First-principles data

skutterudite cobalt triarsenide (space group Im-3, #204), temperature: 600 K by r2SCAN → lattice heat conductivity 11 W/mK, isotope-pure lattice thermal conductivity (LTC) 11 W/mK, κL at 100 nm grain size 6.2 W/mK, thermal diffusivity α (lattice only) 4.7 mm²/s, heat capacity at constant volume (Cv) 2.35 MJ/(m³ K), Cv-weighted anharmonic phonon linewidth as % of frequency 0.57
As1 Ru1 Te1 (space group P2_1/c, #14), temperature: 600 K by r2SCAN → median free path of the heat carriers 39 nm, κ-weighted median phonon speed 2.7 km/s, median phonon scattering time for heat-carrying modes 13 ps